First-principles data

rev-vdW-DF2 predicts that the band of the rock of CH2 bonded to C and Si (mixed with the rock of CH2 bonded to two C; one mode per cell) at the reacting site after the step O-H* + O-Si(nPr)Cl2* → (O)2Si(nPr)Cl* + HCl (earlier: Si(nPr)Cl3 binds at O-H and loses Cl as HCl) on a-SiO2 (4.1 OH/nm²) (cell area 1.5 nm²) (remark: not checked against measurements; one small patch, and a learned potential made the glass; the product may have lower forms; less sure, as it couples to atoms that were held) has a surface-normal component of the infrared intensity per cell of 5.1 km/mol.